First-principles data

Pb5Se4Te (space group R-3m), +2% biaxial strain in the (0001) plane by r2SCAN+rVV10 -> mean atomic volume 30.4 Å3/atom
Rb2H2Se (space group C2/c) by r2SCAN (remark: without LO-TO splitting) -> maximum zone-center phonon frequency (no LO-TO splitting) 4276 cm⁻¹
Zn3MoO6 (space group R3) by r2SCAN -> softest optical mode frequency at q = 0 (negative if unstable) 65.53 cm⁻¹, mean high-frequency relative permittivity 5.526, long-wavelength index of refraction (isotropic average) 2.351, optical birefringence (extraordinary minus ordinary) -0.100
MgTiCu2Ga2 (space group P-3m1, trigonal) by BEEF-vdW -> mean atomic volume 15.7 Å3/atom
Sr2MnSnO6 (space group I4/m, tetragonal), (001) biaxial strain, ε = +1.2% by r2SCAN (remark: without LO-TO splitting) -> maximum zone-center phonon frequency (no LO-TO splitting) 776 cm⁻¹
ordered Sc0.5Ga0.5YN2 (space group Cmmm, orthorhombic) by LDA -> calculated Eg^dir 0.443 eV
BaNbBiO6 (space group P312) by PBEsol -> mean atomic volume 16.4 Å3/atom
titanium aluminide (space group Pm-3m, cubic), constrained to the FeAl lattice by AM05 (remark: without LO-TO splitting) -> maximum zone-center phonon frequency (no LO-TO splitting) 492 cm⁻¹
ordered In0.75Al0.25P (space group P-4m2, tetragonal) by r2SCAN (remark: without LO-TO splitting) -> maximum zone-center phonon frequency (no LO-TO splitting) 414 cm⁻¹
InBiTa2O8 (space group P-1), +1.6% biaxial strain in the (001) plane, other dimensions held by RS-DDH+SOC -> calculated Eg^dir 4.610 eV
Mo6PtRh (space group Pm-3, cubic) by HSE06 -> calculated band gap Eg 0.00 eV
WMo2S4Te2 (space group Cm, monoclinic), uniaxial strain ε = +2% along [010] by rVV10 -> E(ε) − E(0) 3.825 meV per atom, tension-positive uniaxial stress 2.844 GPa